Simulation summary

## TiN (100), bare, reaction Mo(CO)6 → Mo(CO)5* + CO* at a full inhibitor layer of pivalic acid (bound by tBuCOOH → C5H9O2* + ½ H2; 3.9 per nm²), 1.78 nm² cell
optB88-vdW//r2SCAN+rVV10 results
remark: not checked against measurements; from a constrained structure, not a true saddle; its electronic state is in doubt; the reference layer relaxed to a lower form
activation barrier (from the adsorbed state): 6.00 eV